Simulation summary

| Compound | System | Method | Remark | Result |
|---|---|---|---|---|
| pristine p(2×2)-reconstructed Si(100) with buckled dimers | C atom (bonded to 2 H, C and S) of intact adsorbed EtSH, coverage = 0.85/nm2 | HSE06 ΔSCF on r2SCAN+rVV10 geometries | its lab check passed, but had no case like this; at best metastable, as a reacted form is lower; less sure, as electrons probably drifted into a level that the hole pulls down | C 1s XPS peak position on a binding-energy scale zeroed at the adsorbate-free surface's vacuum level and calibrated with one measured line 290.82 eV |
| MoO(C2H4)Cl3 adsorbed on the Mo (110) facet | - | rev-vdW-DF2 | this method missed its lab check; some starts fell apart, so it may be short-lived | E_form (ref. Mo(s), CH4(g), HCl(g), H2O(g), H2(g)) -4.37 eV |
| the aqueous reaction H2O + Ti(OH)3(OSi(OH)3) → Si(OH)4 + Ti(OH)4 | undissociated molecules at 1 mol/L in pure water, no explicit solvent | ωB97M-V/C-PCM//B3LYP-D4 | checked against only a few measurements | Gibbs free energy change for the reaction at 25 °C 2.5 kJ/mol |
| wurtzite-structure GaN with 16.7% of its cation sites occupied by Gd | (0001) epitaxial film, biaxial strain of -1%, alloy modelled by one Ga40Gd8N48 SQS, spatially uniform P reversal passing through hexagonal BN-like layers | r2SCAN+rVV10 | not checked against measurements | barrier height for polarization switching 501.8 meV per formula unit; total energy change on polarization reversal with the dopant configuration frozen 5.5 meV per formula unit |
| a free-standing (001) film of 6 cation layers cut from polar orthorhombic (Pca21) HfO2 | polar axis c, 1×2 cell, with 2 × (OH⁻ added on the positive face and H⁺ added on the negative face), doped with 1 La for Hf and 1 interstitial H per 52 Å² cell, dopants in the middle layers | LDA on r2SCAN+rVV10 geometries | not checked against measurements | energy to dissolve hexagonal La2O3 along with H2O in the host and precipitate monoclinic HfO2 -0.527 eV per La |
| gaseous Hf(NMe2)2(OMe) | name: bis(dimethylamido)(methoxo)hafnium | ωB97X-D3(BJ) | - | r(Hf-N) (center to ligand) 2.043 angstrom; R_Hf–O 1.935 angstrom; N–Hf–N angle 123 degrees; smallest angle subtended at hafnium by its nitrogen and oxygen neighbours 117 degrees; θ_max(N–Hf–O) 121 degrees |
| single Al adatom at a triangular-microfacet step edge (B step) on the (0001) face of Co | - | transition-state theory on RPBE | the same calculation in r2SCAN+rVV10 missed its lab check on barriers; the prefactor is assumed, and may be tenfold off | per-path rate constant for interlayer exchange down the step at 25 °C 770000 s⁻¹; per-path rate constant for interlayer exchange down the step at 100 °C 1.5e+07 s⁻¹; per-path rate constant for interlayer exchange down the step at 250 °C 4.6e+08 s⁻¹; per-path rate constant for interlayer exchange down the step at 400 °C 3e+09 s⁻¹ |
| the reaction Rh(acac)(cod)(g) + 3/4 AlH3(N(CH3)3)(g) → Rh(s) + 3/4 AlH3(g) + CH2CO(g) + 23/4 C2H4(g) + 3/4 HCN(g) + CO(g) | acac: acetylacetonate, cod: 1,5-cyclooctadiene | ωB97M(2) with measured sublimation enthalpies | the same calculation in ωB97M-V missed its lab check | ΔHr at 298 K 7.01 eV |
| clean W(110) | reaction [CH3S]* + HfCl4 → Cl* + [CH3S]HfCl3 at a full inhibitor layer of methanethiol (bound by MeSH → CH3S* + ½ H2; 8.1 per nm²), less one molecule per cell,, surface cell area 1.48 nm², p = 10 Pa | transition-state theory on rev-vdW-DF2//r2SCAN+rVV10 | not checked against measurements; a lower path may exist; the reference layer relaxed to a lower form; with estimated vibrations | lg(r_net / s⁻¹) per site, competing pathways excluded, T = 150 °C -13.3; lg(r_net / s⁻¹) per site, competing pathways excluded, T = 250 °C -11.1; lg(r_net / s⁻¹) per site, competing pathways excluded, T = 350 °C -9.5 |
| hydroxylated monoclinic ZrO2 (-111) surface with a bridging OH density of 4.5 nm⁻² | reaction O-H* + HfCp2Me2 → O-Hf(C5H5)Me2* + CpH (HfCp2Me2 = bis(cyclopentadienyl)dimethylhafnium), surface cell area 1.33 nm², p = 10 Pa | transition-state theory on optB88-vdW//r2SCAN+rVV10 | r2SCAN+rVV10 missed its lab check on sticking probabilities; a lower path may exist; includes a rearrangement of the surface; with estimated vibrations | base-10 logarithm of the unimolecular rate constant from the adsorbed state in s⁻¹ at 250 °C 5.1 |
| In2O3 with an amorphous structure | O atom (bonded to 4 In; 3.38 Å from the defect) at an O vacancy (charge 0; the missing O was bonded to 3 In; nearest metals In at 1.7 Å, In at 2.1 Å, In at 2.3 Å, In at 3.3 Å and In at 4.0 Å) | LAK on r2SCAN geometries | such values missed their lab check; a learned potential made the glass; the structure isn't a minimum in HSE06; it may ionize in a larger cell | electric quadrupole coupling constant C_Q of the O-17 nucleus 2.05 MHz |
| polar Pca2₁ HfO2 containing Er on 6.25% of cation sites together with compensating O-site vacancies on 1.56% of O sites | single-domain (111) epitaxial film at +2% in-plane biaxial strain, single Hf30Er2O63 SQS, 1 ∥ long axis, 3 ∥ polarization defined relative to the fluorite phase | r2SCAN | not checked against measurements | e33 piezoelectric coefficient -1.47 C m⁻²; e31 piezoelectric coefficient -3.04 C m⁻²; e32 piezoelectric coefficient -1.88 C m⁻²; e15 piezoelectric coefficient -0.51 C m⁻²; e24 piezoelectric coefficient 0.59 C m⁻² |